DFT results

Crystal	Space group	Theory	Length of lattice vector a [Å]	Unit cell dimension b [Å]	Lattice parameter c [Å]
TiTaAl4	Amm2	PBE	4.002	3.932	12.25